When an O atom (bonded to 4 Zn; to 5 Zn without the defect; 3.59 Å from the defect) at an O vacancy holding one H (charge +1; as H on metal; the missing O was bonded to 1 In, 2 Ga and 1 Zn; nearest metals Ga at 1.7 Å, In at 2.5 Å, Ga at 2.6 Å, Zn at 2.7 Å and Ga at 3.4 Å) in low-density amorphous InGaZnO4 (5.53 g/cm³) is calculated with HSE06 on r²SCAN geometries (remark: such values missed their lab check; a learned potential made the glass), the ¹⁷O quadrupole coupling constant (C_Q) is 2.27 MHz.